Calculated properties

We ran transition-state theory on rev-vdW-DF2//r2SCAN+rVV10 (no better than guessing on published processes) on the initial uptake of RuO4 after the inhibitor HCOOH (100 Pa; a full layer wherever it stays) on bare TiN(100) versus amorphous Si3N4 with 4.3 NH2 and 4.3 NH per nm² (precursor at 10 Pa) (remark: this method missed its lab check on sticking probabilities; first steps on ideal surfaces, not a film's selectivity; one patch of a glass that a learned potential made; the slab has a lower form; this approach missed its lab check on selectivity; uptake on Si3N4 may be too low) and found that its decimal log of the ratio of uptake rates on TiN(100) and on Si3N4 at 150 °C is 4.6, its decimal log of the ratio of uptake rates on TiN(100) and on Si3N4 at 250 °C is 3.6 and its decimal log of the ratio of uptake rates on TiN(100) and on Si3N4 at 350 °C is 3.0.